According to r²SCAN, orthorhombic lanthanum iron boride LaFeB4 in #55 has a density of 6.05 g/cm³, an energy above competing phases of 137 meV/atom, a cohesive energy of 5.94 eV/atom and a states at Fermi level of 0.20 per eV per atom.

According to r²SCAN+rVV10, orthorhombic KSSe3Zr2 in #63 has a density of 4.00 g/cm³, an energy above competing phases of 101 meV/atom, a cohesive energy of 5.03 eV/atom and a states at Fermi level of 0.23 per eV per atom.

According to r²SCAN0, cubic CeMg16O32Si7 in #215 has a density of 3.84 g/cm³ and an energy above competing phases of 70 meV/atom.

At the r²SCAN level, Be13C5N2 in Amm2 shows a density of 2.42 g/cm³, an energy above competing phases of 46 meV/atom and a cohesive energy of 5.31 eV/atom.

At the r²SCAN+rVV10 level, tetragonal Sr-Pb-Bi compound SrPbBi2 in #123 shows a density of 9.37 g/cm³, an energy above competing phases of 38 meV/atom, a cohesive energy of 3.04 eV/atom and a states at Fermi level of 0.58 per eV per atom.

According to PBEsol, tetragonal scandium rhenium silicide ScRe4Si2 in #136 has a density of 13.10 g/cm³, an energy above competing phases of -16 meV/atom and a states at Fermi level of 0.50 per eV per atom.

According to r²SCAN, rhombohedral BOTi2 in #166 has a density of 4.99 g/cm³, an energy above competing phases of 55 meV/atom, a cohesive energy of 6.41 eV/atom and a states at Fermi level of 0.26 per eV per atom.

According to r²SCAN, 8H-zinc sulphide has a density of 4.13 g/cm³, an energy above competing phases of -599 meV/atom and a cohesive energy of 3.19 eV/atom. In the lab, ZnS (phase not stated) shows a density of 4.102 g/cm³ and a cohesive energy of 143.4 kcal/mol.